Crystal & Symmetry & System & Functional & Remark & Result & observed \\
\hline
BeHg5Te6 & Cm & (010) surface, 6.7 Å film & BLYP & - & electron affinity (EA) 3.81 eV & - \\
CaYNi2As2 & P63/mmc & - & DFT (PBEsol) & - & near-Fermi-level density of states (DOS, window half-width ≈ 0.4 eV) 0.555 states/eV per atom & - \\
half-Heusler PtTiGe & F$\bar{4}$3m, cubic & Li-for-Pt substitution (LiPt), 1 out of 8 & hybrid DFT (HSE06) & - & computed max. energy gap near E$_{F}$ 0.853 eV; computed energy gap between occupied and unoccupied states 0.000 eV; total spin moment per cell 0.996 Bohr magnetons; maximum local spin moment 0.119 Bohr magnetons & - \\
hcp Sn & P63/mmc & (10-10) surface, 11.7 Å film & hybrid DFT (HSE06) & doubtful & work function 4.23 eV & Sn (I41/amd): work function 4.4 eV (W0 in W = W0 + alpha T, extrapolated to 0 K, thermionic emission) \\
Al$_{3}$GaN$_{3}$Sb & - & two-dimensional (2D) nanosheet & TM & doubtful & work function 4.55 eV & - \\
Ni$_{6}$Fe & R$\bar{3}$, rhombohedral & - & hybrid DFT (HSE06) & - & computed VBM–CBM gap 0.00 eV & - \\
Zn$_{2}$Ir$_{3}$La & P6/mmm, hexagonal & - & hybrid DFT (HSE06) & - & near-Fermi-level density of states (DOS, window half-width ≈ 0.4 eV) 0.516 states/eV per atom & - \\
Ni$_{3}$ZrGe$_{2}$ (10$\bar{1}$0) surface & P6$_{3}$/mmc, hexagonal & film 6.8 angstroms in thickness & DFT-LDA & doubtful: it includes the strain energy of another functional's geometry & surface energy γ 2.35 J/m² & - \\
RhSrBaO$_{3}$ (1 0 0) surface & C2/m, monoclinic & film 6.5 angstroms in thickness & DFT (PBEsol) & - & near-Fermi-level density of states (DOS, window half-width ≈ 0.2 eV) 0.408 states/eV per atom & - \\
HfMn & Fd-3m & Mo substituting for Hf, 1 in 12 & DFT-LDA & - & near-Fermi-level density of states (DOS, window half-width ≈ 0.4 eV) 1.323 states/eV per atom; total spin moment per cell 0.001 Bohr magnetons; maximum local spin moment 0.000 Bohr magnetons & - \\
Bi$_{3}$Pd$_{2}$Ba & R$\bar{3}$m, rhombohedral & neutral interstitial H (H$_\text{i}$), pure-element reservoirs, 24-atom supercell & r2SCAN+SOC & doubtful: it includes the strain energy of another functional's geometry & E$_{form}$ 1.46 eV & - \\
In$_{8}$N$_{5}$As$_{3}$ & P3m1, trigonal & Sn-for-In substitution (SnIn) (site 2 of 8), 1 out of 24 & hybrid DFT (HSE06) & - & near-Fermi-level density of states (DOS, window half-width ≈ 0.4 eV) 0.076 states/eV per atom & - \\
scandium iodide & R$\bar{3}$, rhombohedral & two-dimensional (2D) nanosheet, 1L nanosheet & vdW-DF2 & - & ionization potential (IP) 6.51 eV & - \\
Ni$_{3}$CoSi$_{4}$ & R3, rhombohedral & neutral Si-on-Ni antisite defect (SiNi), pure-element reservoirs, 32-atom supercell & GAM & doubtful: it includes the strain energy of another functional's geometry & E$_{form}$ 3.07 eV & - \\
cubic chromium nitride & - & F-for-N substitution (FN), 1 out of 16 & hybrid DFT (HSE06) & not the ground state & near-Fermi-level density of states (DOS, window half-width ≈ 0.4 eV) 0.126 states/eV per atom; near-E$_{F}$ spin polarization 26.49 %; total spin moment per cell 48.45 Bohr magnetons; maximum local spin moment 2.716 Bohr magnetons & - \\
CuCaAs & P31m, trigonal & Ni-for-Cu substitution (NiCu), 1 out of 9 & DFT (r2SCAN) & - & substitution energy 0.39 eV & - \\
ordered ZnS$_{0.75}$Te$_{0.25}$ (11$\bar{2}$0) surface & R3m, rhombohedral & film 9.8 angstroms in thickness & hybrid DFT (HSE06) & - & mean distance to the closest neighbouring atom 2.344 Å; distance between the top and bottom atomic planes of the slab 9.127 Å; shortest interatomic contact 2.263 Å & - \\
Sc4O & C2/c & Lu substituting for Sc (14-fold site), 1 in 24 & DFT (r2SCAN) & - & a-axis lattice constant 6.508 Å; length of lattice vector b 11.52 Å; cell length c 5.216 Å; mean dopant–neighbour distance over the 2 closest atoms 2.325 Å; volumetric strain based on volume per atom 0.729 % & - \\
Pt$_{2}$Ti (0 1 0) surface & Immm, orthorhombic & film 7.5 angstroms in thickness & HSE03+SOC & - & computed VBM–CBM gap 0.00 eV & - \\
ordered In$_{0.25}$Ga$_{0.75}$P$_{0.75}$As$_{0.25}$ & Pm, monoclinic & - & GFN1-xTB (tight binding) & - & θ$_{D}$ from elastic constants 323.2 K & - \\
β-zinc molybdate & - & Rh-for-Mo substitution (RhMo), 1 out of 4 & DFT (r2SCAN) & doubtful: two programs disagree under PBEsol & substitution energy 7.11 eV & - \\
TiV2WN2 & Imm2 & (010) surface, 4.2 Å film & DFT (PBEsol) & - & near-Fermi-level density of states (DOS, window half-width ≈ 0.2 eV) 0.619 states/eV per atom & - \\
AlZnAgSc & F$\bar{4}$3m, cubic & - & SevenNet-0 (machine-learned potential) & - & cell volume per atom 17.4 Å3/atom & - \\
Ni$_{3}$CoHf$_{2}$Si$_{4}$ & P$\bar{4}$m2, tetragonal & - & DFT (r2SCAN) & - & elastic constant C$_{13}$ 149.3 GPa; elastic constant C$_{33}$ 314.6 GPa; elastic constant C$_{44}$ 107.6 GPa; maximum local spin moment 0.893 Bohr magnetons; Poisson's ratio (Voigt–Reuss–Hill average) 0.287 & - \\